PBEsol on rescaled r2SCAN geometries run on OsSi (No. 221), free-standing [110] NW (diameter 1.18 nm), 36 atoms per repeat, as Os18Si18, 300 K, current along the wire (remark: not checked against measurements; functionals differ widely on its moments; its moments gain little, and may vanish with more k-points) finished: ballistic conductance (Fermi level shifted by -0.2 eV) = 7.34 G₀, ballistic conductance (Fermi level shifted by -0.1 eV) = 9.17 G₀, ballistic conductance (Fermi level shifted by +0.1 eV) = 7.98 G₀, ballistic conductance (Fermi level shifted by +0.2 eV) = 6.06 G₀
r2SCAN on r2SCAN+rVV10 geometries run on bare W(110) surface, N atom (in C2H5N; bonded to 2 C, and to 2 W of the surface) of the adsorbed product of the step NMe2* → MeN=CH2* + H* (earlier: NMe2 is adsorbed alone), coverage 0.88 per nm² (remark: the product may have lower forms) finished: Bader charge of N (ground state) = -1.26 e, Bader charge of N (with the core hole, counting its charge) = -1.22 e, adsorbate's gain of Bader electrons with the core hole (which overstates the charge transfer) = 0.67